Computed values

Crystal & Space group & System & Method & Result \\
\hline
MgZnSe2 & - & (11-20) film, parent-cubic {110} orientation, with a thickness of about 8 Å & HSE06 & ionization energy 6.6 eV \\
titanium disilicide & - & (001) film, film thickness ~11 Å & r2SCAN & work function 3.7 eV \\
trigonal PbSiC2 & P3m1, #156 & Ga on the Si site (site 1 of 3), 16.7% Ga-doped & PBEsol & lattice constant a 3.405 Å; lattice constant c 17.06 Å; mean distance from the doped site to its 4 nearest neighbours 2.073 Å; change in volume per atom 1.811 % \\
Mn3S2Se & Immm & (010) surface, 7.3 Å film & LDA & surface energy 0.6 J/m2 \\